DFT results

## PSG with a cation fraction P/(P + Si) of 1/9 (model Si₃₂P₄O₇₄), reaction P-O + H2 → P-H + H-O of one molecule with one P-O bond, at one 1.55 Å bond picked for a low transition state, with the attacked P bonded to 4 O, and the leaving O to 1 P and 1 Si at an angle of 147° to the bond, in the product
r²SCAN+rVV10 results
remark: the glass is a bond-switching model
distance from the attacked P to the leaving O: 2.79 Å
distance from the attacked P to the molecule's attacking H: 1.38 Å
distance from the molecule's attacking H to the transferred H: 2.80 Å
distance from the leaving O to the transferred H: 0.97 Å

## borophosphosilicate glass with three B and two P to 14 Si (modelled as Si28B6P4O75), reaction P-O + H2O → P-OH + H-O of one molecule with one P-O bond, at one 1.58 Å bond picked for a low product, with the attacked P bonded to 4 O, and the leaving O to 1 P and 1 Si at an angle of 122° to the bond, in the product
r²SCAN+rVV10 results
remark: the glass is a bond-switching model; other bonds change too
distance from the attacked P to the leaving O: 2.76 Å
distance from the attacked P to the molecule's O: 1.55 Å
distance from the molecule's O to the transferred H: 3.35 Å
distance from the leaving O to the transferred H: 0.97 Å